Calculated properties

tetragonal intermetallic Mo₂RuIr₅Al₄ (I4/mmm), +1.6% uniaxial strain along [100], other dimensions held
functional: PET-MAD-S 1.6 (machine-learned potential)
E_strained − E_unstrained: 4.186 meV atom⁻¹
uniaxial stress (tension positive): 5.930 GPa

hexagonal elemental rhodium (P6₃/mmc), +2% biaxial strain in the (0001) plane
functional: MEAM (force field)
E_strained − E_unstrained: 19.06 meV atom⁻¹
avg. in-plane stress (+ = tension): 10.58 GPa